DFT results

Compound	Symmetry	Functional	Remark	Enthalpy of mixing ΔH_mix from the R3m end members In2SeS and In2SeTe [meV atom⁻¹]
In6Se3TeS2	Cm	HSE	doubtful: it includes the strain energy of another functional's geometry	-6.133